DFT results

r²SCAN predicts that interstitial C in TiSi (space group Pnma) (most stable site, C next to 2 Si and 4 Ti) has a shortest carbon-silicon distance of 1.91 angstrom, a shortest carbon-titanium distance of 2.00 angstrom and a distance from C to the nearest ideal Ti lattice site of 1.82 angstrom.
HSE06 predicts that wurtzite AlN with Mg on 12.5% of the cation sites and Zr on 12.5% of the cation sites, with the dopants filling adjacent basal planes in turn (stress-free, Al36Mg6Zr6N48 cell) (remark: not checked against measurements) has a unit-cell edge length a of 3.182 angstrom and a cell parameter c of 5.129 angstrom.